Calculated properties

PBEsol on HSE06 geometries run on silicon-I, Pd_Si center, charge -1, spin 1/2, about C1 symmetry, nucleus: Si with 4 Si at 2.35 to 2.36 Å, 5.97 Å from the atom with the most spin (remark: not the lowest state that a search found; the ground state is unsure) finished: spin density integrated over the atom's Voronoi cell = 0.028 electrons
HSE run on 4H-SiC in P63mc, In on Si's site, 4H polytype, charge 0, spin 1/2, on the hexagonal site of Si, about C1 symmetry, nucleus: Si with 4 C at 1.85 to 1.89 Å, 1.85 Å from the atom with the most spin finished: spin density integrated over the atom's Voronoi cell = 0.001 electrons, PAW-sphere s spin population of the atom = -0.002 electrons, atomic p spin population ρp (PAW sphere) = -0.005 electrons, d-orbital spin population in the atom's PAW sphere = 0.007 electrons